Calculated properties

Calculations on GeNb9O9Cl20F [#8] with r2SCAN+D4 yield a density of 3.52 g/cm³. With rev-vdW-DF2, we obtain for In2Ta3Se6 [P-6m2] a density of 8.31 g/cm³, an energy above competing phases of 11 meV/atom and a states at Fermi level of 0.33 per eV per atom. Calculations on MgAlO(BO3) [#12] with DFT-r2SCAN yield a density of 3.22 g/cm³ and a cohesive energy of 6.07 eV/atom. Experiment gives MgAlO(BO3) (sinhalite, Pnma) a density of 3.46 g/cm³ (single crystal). Calculations on alpha-selenium dioxide with DFT-r2SCAN yield a density of 4.05 g/cm³, an energy above competing phases of -206 meV/atom and a cohesive energy of 3.44 eV/atom. Measurements on SeO2 (P42/mbc) find a density of 4.16 g/cm³ (selenolite, calculated from X-ray cell).